Calculated properties

S_O–Ag_Zn in wurtzite ZnO (P6_3mc) (charge -1, atom: Ag with 3 O at 2.27 to 2.29 Å, 1 S at 2.45 Å and 2 Zn at 2.86 to 2.87 Å, part of the defect) was studied in r2SCAN ΔSCF (remark: such values missed their lab check, which had only other elements), where its core-level Ag 3d binding-energy shift (relative to Ag on Zn's site at charge -1) equals 0.34 eV, its initial-state part of the Ag 3d shift (relative to Ag on Zn's site at charge -1) equals 0.60 eV and its final-state (screening) part of the Ag 3d shift (relative to Ag on Zn's site at charge -1) equals -0.26 eV.